Simulation summary

compound & case & method & remark & C_Q(¹⁷O) [MHz] & electric-field-gradient (EFG) asymmetry η \\
\hline
amorphous InGaZnO$_{4}$ generated with a cooling rate of 3 K/ps & O atom (bonded to 1 In, 1 Ga and 1 Zn; 3.91 Å from the defect) (the higher in coupling of 2 such) at an O vacancy (charge +2; the missing O was bonded to 2 In and 1 Zn; nearest metals In at 2.2 Å, Zn at 2.5 Å, Ga at 2.9 Å, In at 3.4 Å and Zn at 3.5 Å) & r2SCAN & such values missed their lab check; a learned potential made the glass & 4.96 & 0.34 \\